Simulation summary

yttrium ruthenium bromide Y6RuBr10 [P-1, no. 2]; r2SCAN+rVV10; nearest-neighbour Y–Ru distance 2.61 Å; nearest-neighbour Y–Br distance 2.79 Å
Ti-W-Zn compound TiWZn [P4/nmm, no. 129]; r²SCAN; Zn–Zn nearest-neighbor distance 2.61 Å; W–W nearest-neighbor distance 2.70 Å; nearest-neighbour Ti–W distance 2.72 Å
CaSnSeS [Pmm2]; r2SCAN+rVV10; nearest-neighbour Sn–S distance 2.75 Å; nearest-neighbour Ca–Se distance 2.93 Å
calcium bismuth sulfide CaBi2S4 [R-3m, no. 166]; r2SCAN+rVV10; nearest-neighbour Bi–S distance 2.72 Å; nearest-neighbour Ca–S distance 2.83 Å
praseodymium zirconium nickel arsenide Pr5Zr3Ni16As12 [P-62m, no. 189]; r²SCAN; nearest-neighbour Ni–As distance 2.31 Å; nearest-neighbour Zr–As distance 2.66 Å; nearest-neighbour Pr–As distance 3.02 Å
YSc2IO8 [Cmmm, no. 65]; r²SCAN; nearest-neighbour I–O distance 1.88 Å; nearest-neighbour Sc–O distance 2.01 Å; nearest-neighbour Y–O distance 2.16 Å
potassium manganese indium fluoride KMnInF6 [P-31c, no. 163]; r2SCAN+U; nearest-neighbour In–F distance 2.09 Å; nearest-neighbour Mn–F distance 2.13 Å; nearest-neighbour K–F distance 2.68 Å
SrSmCuSe2S [Cmcm, no. 63]; r²SCAN; nearest-neighbour Cu–S distance 2.42 Å; nearest-neighbour Cu–Se distance 2.46 Å; nearest-neighbour Sm–S distance 2.80 Å; nearest-neighbour Sr–S distance 3.03 Å
rubidium silver manganese chloride Rb3AgMn2Cl9 [P-3m1, no. 164]; r2SCAN+U+rVV10; nearest-neighbour Mn–Cl distance 2.43 Å; nearest-neighbour Ag–Cl distance 2.60 Å; nearest-neighbour Rb–Cl distance 3.53 Å
Fe-Co-Ga compound Fe3Co3Ga2 [Pmmm, no. 47]; r²SCAN; nearest-neighbour Co–Ga distance 2.45 Å; nearest-neighbour Fe–Co distance 2.46 Å; Fe–Fe nearest-neighbor distance 2.48 Å
Y6Ge2BiTe3 [C2/m]; r2SCAN+rVV10; nearest-neighbour Y–Ge distance 2.85 Å; nearest-neighbour Y–Bi distance 3.05 Å; nearest-neighbour Y–Te distance 3.07 Å
Sc6Si2TeSe3 [C2/m, no. 12]; r²SCAN; nearest-neighbour Sc–Si distance 2.64 Å; nearest-neighbour Sc–Se distance 2.68 Å; nearest-neighbour Sc–Te distance 2.89 Å
Pt-Cu-Sn compound Pt5Cu2Sn [Pbam, no. 55]; r²SCAN; nearest-neighbour Pt–Cu distance 2.67 Å; nearest-neighbour Pt–Sn distance 2.69 Å
Mg-Au-Bi compound MgAu2Bi [P4/mmm, no. 123]; r²SCAN; nearest-neighbour Mg–Au distance 2.82 Å; nearest-neighbour Au–Bi distance 3.21 Å
BaCrF7 [P21/c]; r2SCAN+U; nearest-neighbour Cr–F distance 1.76 Å; F–F nearest-neighbor distance 1.96 Å; nearest-neighbour Ba–F distance 2.61 Å
MnC5O5I [Cmcm, no. 63]; r2SCAN+U+rVV10; nearest-neighbour C–O distance 1.14 Å; nearest-neighbour Mn–C distance 1.82 Å; nearest-neighbour Mn–I distance 2.73 Å